Simulation summary

- 2×1-reconstructed Si(001), otherwise H-terminated, reaction SiHCl3(g) → SiCl3* + H* (dissociative adsorption) at the two atoms of one dimer (bare Si and bare Si), cell cross-section 2.36 nm² parallel to the surface: r2SCAN+rVV10 zero-point correction to the activation barrier (from the adsorbed state) -0.02 eV, zero-point correction to the transition-state energy (relative to the separated reactants) -0.02 eV, zero-point correction to the adsorption energy before reaction 0.01 eV, zero-point correction to the reaction energy (from the separated reactants to the product) 0.01 eV